Computed values

compound	space group	case	theory	density of states N(E) averaged over approximately EF ± 0.2 eV [states/eV per atom]
hcp Li	P63/mmc	(0001) surface, 20.0 Å film	revPBE	0.473